| Formula | Space group | System | observed | Theory | Remark | Calculated VBM–CBM gap [eV] |
|---|---|---|---|---|---|---|
| SnPbO2 | Pbcm | 2 + 2 superlattice | - | MGGAC | - | 1.64 |
| orthorhombic VMoGe$_4$ | Cmme | periodic 2/2 multilayer | - | hybrid DFT (HSE06) | - | 0.00 |
| monoclinic PbSnTeSe | Pc | periodic 2/2 multilayer | - | hybrid DFT (HSE06) | - | 0.77 |
| Ba4Sb2Sn2AsP | P-1 | 2 + 2 superlattice | - | r2SCAN0 | doubtful: differences from other cells or methods may come from unequal k-meshes, smearings or other settings | 0.84 |
| CsKCAs2 | C2/m | 4 + 4 superlattice | - | hybrid DFT (HSE06) | - | 1.88 |
| BaAg2ZnGe | Imm2 | - | - | HSEsol | - | 0.00 |
| InAl2GaAsPSb2 | P1 | 1 + 1 superlattice | - | DFT (PBEsol) | - | 0.86 |
| monoclinic Mn$_3$Fe$_3$Co$_2$ | P2$_1$/m | periodic 2/2 multilayer | - | DFT (r2SCAN) | - | 0.00 |
| rutile niobium dioxide | - | - | NbO2 (I41/a): band gap 0.88 eV | LDA (VWN) | - | 0.00 |
| orthorhombic tin antimonide | Pmma | periodic 1/1 multilayer | SnSb (phase not stated): band gap 0 eV (a metal, no gap) | DFT (LDA) | - | 0.00 |
| orthorhombic HgAsP | Pmma | periodic 1/1 multilayer | - | hybrid DFT (HSE06) | - | 0.00 |
| tetragonal Nb$_4$MoCo$_3$ | P4/mmm | - | - | DFT (r2SCAN) | - | 0.00 |
| monoclinic ordered KAl$_{0.5}$In$_{0.5}$Sb | Cm | periodic 1/1 multilayer | - | hybrid DFT (HSE06) | - | 0.75 |
| rhombohedral KNbO3 | R3m | - | - | SCAN0 | - | 4.96 |
| TaMoS3Se | Pmc21 | - | - | TM | - | 0.00 |
| BaCuAs | P63/mmc | - | - | hybrid DFT (HSE06) | doubtful | 0.25 |
| Te$_2$As$_2$S | - | freestanding sheet, bilayer, one layer rotated by 180°, Te directly above S | - | HSE06+D3 | - | 1.21 |
| triclinic ordered CsTe$_{0.5}$Se$_{0.5}$S$_2$ | P1 | - | - | hybrid DFT (HSE06) | - | 1.89 |
| WPtRhCo | Ama2 | 1 + 1 superlattice | - | PBEsol+DMFT | - | 0.00 |
| NbRuO4 | Pmn21 | 2 + 2 superlattice | - | SCAN | - | 0.00 |
| cubic magnesium oxide | Fm$\bar{3}$m | - | band gap 7.8 eV (rock-salt, approximate) | hybrid DFT (HSE06) | - | 6.56 |
| hexagonal Cu$_4$Sn$_2$BiSb | P$\bar{6}$m2 | periodic 1/1 multilayer | - | MGGAC | - | 0.00 |
| monoclinic ordered Ba$_{0.5}$Sr$_{0.5}$Pb$_2$ | P2/m | periodic 1/1 multilayer | - | DFT (LDA) | - | 0.00 |
| monoclinic ordered CaHf$_{0.5}$Ti$_{0.5}$Sb$_2$ | P2/m | periodic 1/1 multilayer | - | r2SCAN-L | - | 0.00 |